DFT results

ΔSCF r2SCAN gives OV⁰ in 3C-SiC with cap Ge+Ge and back C at (−2, −2, −2)% strain a ZPL of 1.220 eV.